{"formula": "ordered AlSb0.75As0.25", "sg": "P-43m, #215", "case": "Au substitutional on Al, ordered phase of the alloy", "xc": "r2SCAN+rVV10", "remark": "this charge state isn't settled", "distance from the Au atom to its nearest neighbour, As (charge 0) [Å]": 2.50, "displacement of the Au atom from the lattice site (charge 0) [Å]": 0.19}
{"formula": "ordered Ga0.875Al0.125As", "sg": "F-43m, #216", "case": "Au substitutional on Ga, chemically ordered alloy, 4a site, 4 As neighbors, mean bond length 2.46 Å", "xc": "HSE06", "remark": "this charge state isn't settled", "distance from the Au atom to its nearest neighbour, As (charge +1) [Å]": 2.47, "displacement of the Au atom from the lattice site (charge +1) [Å]": 0.06, "distance from the Au atom to its nearest neighbour, As (charge -1) [Å]": 2.48, "displacement of the Au atom from the lattice site (charge -1) [Å]": 0.06}